Q: What does EAM (force field) give for the (100) surface of WMo10 (C2/m) (9.5 Å film)?
A: The specific surface energy is 2.34 J m⁻².

Task: estimate the SG4 result for the (010) facet of BaSr5O6 (C2/m) (11.0 Å film) (remark: doubtful: it includes the strain energy of another functional's geometry).
Answer: specific surface energy 1.19 J m⁻²

Q: What does optB88-vdW give for the (010) facet of Sc3Hf2ZrN6 (C2/m) (14.3 Å film) (remark: doubtful: it includes the strain energy of another functional's geometry)?
A: The specific surface energy is 3.27 J m⁻².

Q: What does DFT-HSE06 give for the (110) facet of WRu2Si (P4/mmm) (8.1 Å film) (remark: doubtful: it includes the strain energy of another functional's geometry)?
A: The specific surface energy is 2.81 J m⁻².